Computed values

With DFT (PBEsol), we obtain for InAl5N4As2 (R3, No. 146) (+1.6% equibiaxial strain in (0001)) (remark: without LO-TO splitting) a highest zone-center phonon of 764 cm-1.

With PET-OMat-S (machine-learned potential), we obtain for Sc2Te2Se (Cc) (+1.5% shear strain between [010] and [001]) (remark: without LO-TO splitting) a highest zone-center phonon of 264 cm-1.

Calculations on Sr4BiTe2Br (I4/mmm, No. 139) with PBEsol+D3 (remark: without LO-TO splitting) yield a highest zone-center phonon of 142 cm-1.

With MACE-MPA-0 (machine-learned potential), we obtain for MoFe3Si2 (P4/mmm, No. 123) ([001] axis strained uniaxially by +0.8%) (remark: without LO-TO splitting) a highest zone-center phonon of 312 cm-1.

Calculations on Mo2Pd5Ir (Amm2, No. 38) (+3.38% [100]/[001] shear strain) with HSE06 hybrid DFT (remark: without LO-TO splitting) yield a highest zone-center phonon of 240 cm-1.

Calculations on BaCrNiAs2 (I-4m2, No. 119) (+2.4% equibiaxial strain in (100)) with DFT (PBEsol) (remark: without LO-TO splitting) yield a highest zone-center phonon of 296 cm-1.

With EAM (force field), we obtain for TaMo6 (R-3m) (+2% biaxial strain in the (0001) plane) (remark: without LO-TO splitting) a highest zone-center phonon of 254 cm-1.

Calculations on Tl3In2Cl2Br3 (Cm, No. 8) (+2.4% biaxial strain in (001), no Poisson relaxation) with HSE06 hybrid DFT (remark: without LO-TO splitting) yield a highest zone-center phonon of 105 cm-1.